Calculated properties

clean Si(111)-2×2 adatom surface, neutral N atom on Si's site, in-plane supercell area 1.54 nm²
functional: r²SCAN+rVV10
remark: includes a rearrangement of the surface
mean length of the N atom's bonds to the host (in an adatom's place): 1.78 Å
mean length of the N atom's bonds to the host (in the top atomic layer (a site that bears an adatom)): 1.82 Å
average N–host bond length at a threefold site of the top atomic layer: 1.83 Å
bond length averaged over all bonds from a second-atomic-layer N atom to the host lattice: 1.92 Å
mean N–host bond length d$_{avg}$ at a site in the third atomic layer: 1.97 Å